Crystal & System & Theory & Remark & ¹⁷O quadrupolar coupling constant C_Q [MHz] \\
\hline
amorphous InGaZnO4 of low density (5.24 g/cm³) & O atom (bonded to 2 In and 1 Ga; 3.17 Å from the defect) at an O vacancy holding one H (charge -1; as H on metal; the missing O was bonded to 1 In, 1 Ga and 1 Zn; nearest metals Zn at 1.6 Å, Ga at 2.1 Å, In at 2.7 Å, In at 3.6 Å and In at 3.7 Å) & LAK on r2SCAN geometries & such values missed their lab check; a learned potential made the glass; metals trap two of the electrons, and in HSE06 such forms are almost never as stable as charge +1; includes a lasting rearrangement of the glass & 4.32 \\